formula  method  remark  result
Fm-3m Xe(100)/Fm-3m Tl2PtCl6(100) junction  r2SCAN+rVV10  -  work of separation per unit area 0.0891 J/m²; minimum interfacial distance 3.89 Å; potential step due to the interface dipole -0.0665 eV
F-43m InAs(100)/P4/nmm Bi2OS2(001) junction  r2SCAN+rVV10  -  work of separation per unit area 0.404 J/m²; minimum interfacial distance 2.79 Å; potential step due to the interface dipole 0.337 eV
Pnma Nb2C(100) on Fm-3m Ag(100)  r2SCAN+rVV10  -  work of separation per unit area 2.41 J/m²; minimum interfacial distance 2.53 Å; contact potential difference V_CPD -0.687 eV
Ir(111)/orthorhombic perovskite-type LaInO3(100) stack  r2SCAN+rVV10  this method failed a lab check: a work of adhesion's change between two substrates  interface separation energy 1.75 J/m²; work of adhesion W_ad (at most 2γ_metal) 1.75 J/m²; contact angle θ 113 degrees
I4/mcm RbN3(100) on R-3m LaCuO2(01-12)  r2SCAN+rVV10  -  work of separation per unit area 0.681 J/m²; minimum interfacial distance 2.69 Å; potential step due to the interface dipole -0.361 eV
Pmmn Ag3Sn(100)/P63/mmc Ti2AlC(0001) junction  r2SCAN+rVV10  -  work of separation per unit area 3.62 J/m²; minimum interfacial distance 2.90 Å; contact potential difference V_CPD -0.281 eV
W(110)/spinel-type ZnAl2O4(001) stack  r2SCAN+rVV10  this method failed a lab check: a work of adhesion's change between two substrates  interface separation energy 1.22 J/m²; work of adhesion W_ad (at most 2γ_metal) 1.22 J/m²; contact angle θ 134 degrees
I-42d ZnGeAs2(110)/Pm-3m CsCl(110) junction  r2SCAN+rVV10  -  work of separation per unit area 0.260 J/m²; minimum interfacial distance 3.67 Å; potential step due to the interface dipole 0.470 eV